| Crystal | Symmetry | Theory | Average volume per atom [Å3/atom] |
|---|---|---|---|
| HgAlInS2Te2 | C2 | PBEsol | 28.5 |
| intermetallic Ti4Au3 | I4/mmm, no. 139 | PBEsol | 16.4 |